First-principles data

PBE0@PBE gives Pt3Ta2Se8 [Pbam, orthorhombic] (-2% biaxial strain in the (001) plane) a calculated smallest valence-to-conduction band gap at the same k-point of 1.888 eV.